Computed values

compound  symmetry  system  method  remark  surface energy per unit area [J m-2]
cubic Mo₂WNb(110) slab  F4̄3m  t_film = 6.7 Å  MS-PBEl  doubtful: it includes the strain energy of another functional's geometry  3.14
tetragonal CuRhHf₄(110) slab  P4/mmm  t_film = 9.0 Å  r2SCAN+SOC  doubtful: it includes the strain energy of another functional's geometry  1.97
trigonal Ag₂KRbTe₂(112̄0) slab  P3̄m1  t_film = 11.8 Å  WC  doubtful: it includes the strain energy of another functional's geometry  0.41
Ca2Zn3  Immm  (100) surface, 6.6 Å film  BLYP  -  0.78
cubic AlNaCs₂F₆(110) slab  Fm3̄m  t_film = 12.1 Å  DFT (PBEsol)  -  0.38
orthorhombic Sn₂LaLi(100) slab  Cmcm  t_film = 11.3 Å  r2SCAN meta-GGA  -  0.82
tetragonal ordered Hg₀.₄Zn₀.₆Te(100) slab  I4̄m2  t_film = 8.8 Å  PET-OMAD-S+D3(BJ) (machine-learned potential)  -  0.48
tetragonal Ir₂SrGe₂(100) slab  I4/mmm  t_film = 6.3 Å  HSE06 hybrid DFT  doubtful: it includes the strain energy of another functional's geometry  1.50
tetragonal ZnAu₂Ni(110) slab  P4mm  t_film = 8.1 Å  DFT (PBEsol)  -  1.39
trigonal SnMn₂F₆(112̄0) slab  P3̄1m  t_film = 11.1 Å  DFT (PBEsol)  -  0.28
tetragonal InNbTi₂(110) slab  P4/mmm  t_film = 7.1 Å  r2SCAN meta-GGA  -  1.84
monoclinic InZnGeAs₃(010) slab  Cm  t_film = 6.1 Å  HSE06 hybrid DFT  doubtful: it includes the strain energy of another functional's geometry  0.61